At the r2SCAN+rVV10 level, sodium barium nickel silicide (Na2BaNiSi3) (Cmcm, No. 63) shows a current spin polarization (I_maj − I_min)/(I_maj + I_min) of 0.0 %, an rms Fermi velocity of 5.47 10⁵ m/s, a min. plasma freq. over all directions of 1.08 eV, a product of bulk resistivity and electron mean free path of 30.4 10⁻¹⁶ Ω m², a ρ × λ (best axis) of 14.5 10⁻¹⁶ Ω m² and a product of bulk resistivity and mean free path along the least favourable axis of 190.4 10⁻¹⁶ Ω m². According to r2SCAN, calcium platinum silicide (Ca2Pt3Si) (R-3m, No. 166) has a current spin polarization (I_maj − I_min)/(I_maj + I_min) of 0.0 %, a min. plasma freq. over all directions of 3.99 eV, a largest plasma energy ħω_p along any direction of 6.38 eV, a product of bulk resistivity and electron mean free path of 13.7 10⁻¹⁶ Ω m², a ρ × λ (best axis) of 8.6 10⁻¹⁶ Ω m² and a product of bulk resistivity and mean free path along the least favourable axis of 19.4 10⁻¹⁶ Ω m². According to r2SCAN, LiAg2Ga intermetallic (Fm-3m, No. 225) has a current spin polarization (I_maj − I_min)/(I_maj + I_min) of 0.0 %, a min. plasma freq. over all directions of 8.56 eV, a largest plasma energy ħω_p along any direction of 8.56 eV, a product of bulk resistivity and electron mean free path of 8.8 10⁻¹⁶ Ω m², a ρ × λ (best axis) of 8.8 10⁻¹⁶ Ω m² and a product of bulk resistivity and mean free path along the least favourable axis of 8.8 10⁻¹⁶ Ω m². According to PBEsol, CsPd5SbS2 (P4/mmm, No. 123) has a current spin polarization (I_maj − I_min)/(I_maj + I_min) of 0.0 % and a plasma frequency anisotropy (ω_p,max − ω_p,min) of 3.36 eV. At the r2SCAN level, niobium antimonide (Nb5Sb4) (I4/m, No. 87) shows a current spin polarization (I_maj − I_min)/(I_maj + I_min) of 0.0 %, a min. plasma freq. over all directions of 2.53 eV, a largest plasma energy ħω_p along any direction of 2.98 eV, a product of bulk resistivity and electron mean free path of 25.5 10⁻¹⁶ Ω m², a ρ × λ (best axis) of 20.1 10⁻¹⁶ Ω m² and a product of bulk resistivity and mean free path along the least favourable axis of 29.4 10⁻¹⁶ Ω m². At the PBE level, RhTa2Se5 (Cmcm) shows a current spin polarization (I_maj − I_min)/(I_maj + I_min) of 0.0 % and a plasma frequency anisotropy ω_p,max/ω_p,mid of 2.2. At the r2SCAN level, lutetium rhenium boride (LuReB2) (Pnma, No. 62) shows a current spin polarization (I_maj − I_min)/(I_maj + I_min) of 0.0 %, a min. plasma freq. over all directions of 1.00 eV, a largest plasma energy ħω_p along any direction of 1.31 eV, a product of bulk resistivity and electron mean free path of 102.8 10⁻¹⁶ Ω m², a ρ × λ (best axis) of 83.9 10⁻¹⁶ Ω m² and a product of bulk resistivity and mean free path along the least favourable axis of 144.7 10⁻¹⁶ Ω m². According to r2SCAN, Ti2Pd3Pt3 intermetallic (R-3m, No. 166) has a current spin polarization (I_maj − I_min)/(I_maj + I_min) of 0.0 %, a min. plasma freq. over all directions of 2.51 eV, a largest plasma energy ħω_p along any direction of 2.52 eV, a product of bulk resistivity and electron mean free path of 36.9 10⁻¹⁶ Ω m², a ρ × λ (best axis) of 36.8 10⁻¹⁶ Ω m² and a product of bulk resistivity and mean free path along the least favourable axis of 37.2 10⁻¹⁶ Ω m². At the r2SCAN+rVV10 level, rubidium palladium sulfide (RbPd4S2) (Cmmm, No. 65) shows a current spin polarization (I_maj − I_min)/(I_maj + I_min) of 5 %, an rms Fermi velocity of 2.50 10⁵ m/s, a min. plasma freq. over all directions of 0.90 eV, a product of bulk resistivity and electron mean free path of 22.9 10⁻¹⁶ Ω m², a ρ × λ (best axis) of 15.6 10⁻¹⁶ Ω m² and a product of bulk resistivity and mean free path along the least favourable axis of 107.7 10⁻¹⁶ Ω m². According to r2SCAN, L12 Pt3Sn (Pm-3m, No. 221) has a current spin polarization (I_maj − I_min)/(I_maj + I_min) of 0.0 %, a min. plasma freq. over all directions of 2.36 eV, a largest plasma energy ħω_p along any direction of 2.36 eV, a product of bulk resistivity and electron mean free path of 31.9 10⁻¹⁶ Ω m², a ρ × λ (best axis) of 31.9 10⁻¹⁶ Ω m² and a product of bulk resistivity and mean free path along the least favourable axis of 31.9 10⁻¹⁶ Ω m². According to r2SCAN+rVV10, indium hafnium sulfide (InHfS2) (R-3m, No. 166) has a current spin polarization (I_maj − I_min)/(I_maj + I_min) of 0.0 %, an rms Fermi velocity of 6.10 10⁵ m/s, a min. plasma freq. over all directions of 1.38 eV, a product of bulk resistivity and electron mean free path of 16.4 10⁻¹⁶ Ω m², a ρ × λ (best axis) of 11.4 10⁻¹⁶ Ω m² and a product of bulk resistivity and mean free path along the least favourable axis of 134.5 10⁻¹⁶ Ω m². According to r2SCAN, copper zirconium telluride (Cu3Zr5Te12) (P2/m, No. 10) has a current spin polarization (I_maj − I_min)/(I_maj + I_min) of 0.0 %, a min. plasma freq. over all directions of 0.11 eV, a largest plasma energy ħω_p along any direction of 2.00 eV, a product of bulk resistivity and electron mean free path of 88.4 10⁻¹⁶ Ω m², a ρ × λ (best axis) of 56.3 10⁻¹⁶ Ω m² and an rms Fermi velocity of 3.98 10⁵ m/s. At the r2SCAN+rVV10 level, Ta7B4C4 (Immm) shows a current spin polarization (I_maj − I_min)/(I_maj + I_min) of 0.0 %, an rms Fermi velocity of 6.08 10⁵ m/s, a min. plasma freq. over all directions of 1.87 eV, a product of bulk resistivity and electron mean free path of 20.4 10⁻¹⁶ Ω m², a ρ × λ (best axis) of 14.0 10⁻¹⁶ Ω m² and a product of bulk resistivity and mean free path along the least favourable axis of 68.1 10⁻¹⁶ Ω m². At the r2SCAN level, YSc2Zr2Si3 (Cmcm) shows a current spin polarization (I_maj − I_min)/(I_maj + I_min) of 0.0 %, a min. plasma freq. over all directions of 1.48 eV, a largest plasma energy ħω_p along any direction of 2.31 eV, a product of bulk resistivity and electron mean free path of 30.6 10⁻¹⁶ Ω m², a ρ × λ (best axis) of 24.5 10⁻¹⁶ Ω m² and a product of bulk resistivity and mean free path along the least favourable axis of 55.4 10⁻¹⁶ Ω m². At the r2SCAN+rVV10 level, ThIr2PtB2 (Cmmm) shows a current spin polarization (I_maj − I_min)/(I_maj + I_min) of 0.0 %, an rms Fermi velocity of 7.42 10⁵ m/s, a min. plasma freq. over all directions of 3.41 eV, a product of bulk resistivity and electron mean free path of 12.4 10⁻¹⁶ Ω m², a ρ × λ (best axis) of 5.7 10⁻¹⁶ Ω m² and a product of bulk resistivity and mean free path along the least favourable axis of 30.3 10⁻¹⁶ Ω m². According to r2SCAN, yttrium protactinium aluminum carbide (YPaAl2C3) (P2_1/m, No. 11) has a current spin polarization (I_maj − I_min)/(I_maj + I_min) of 0.0 %, a min. plasma freq. over all directions of 0.24 eV, a largest plasma energy ħω_p along any direction of 0.42 eV, a product of bulk resistivity and electron mean free path of 846.3 10⁻¹⁶ Ω m², a ρ × λ (best axis) of 543.0 10⁻¹⁶ Ω m² and an rms Fermi velocity of 1.61 10⁵ m/s.